Formula & System & Method & Remark & Energy relative to AbA BcB stacking [meV per unit cell] & Interlayer spacing between the facing atomic planes [Å] \\
\hline
a bilayer of H-WSeTe (Te-W-Se from the bottom) on H-WSeTe (Se-W-Te from the bottom) in AbA AbA stacking & sites lettered from the bottom, anions in capitals & optB86b-vdW & not checked against measurements; sensitive to the choice of valence shells & 73.51 & 4.183 \\